Calculated properties

We ran HSEsol on 2H-NbS2 and found that its density of states within about 0.4 eV of the Fermi energy is 0.612 states/eV per atom.

When Nb2WTiO8 [Cmmm] is calculated with N12, the density of states within about 0.4 eV of the Fermi energy is 0.440 states/eV per atom.